Simulation summary

- glassy InGaZnO4, O atom (bonded to 3 Ga; 3.52 Å from the defect) at an O vacancy holding one H (charge -1; as H on metal; the missing O was bonded to 2 Ga and 1 Zn; nearest metals Zn at 1.6 Å, Ga at 1.8 Å, Ga at 1.9 Å, Zn at 3.2 Å and In at 3.3 Å): DFT (r2SCAN) (remark: such values missed their lab check; a learned potential made the glass; it may ionize in a larger cell; metals trap two of the electrons, and in HSE06 such forms are almost never as stable as charge +1) quadrupole coupling C_Q of ¹⁷O 5.66 MHz, field-gradient asymmetry η 0.51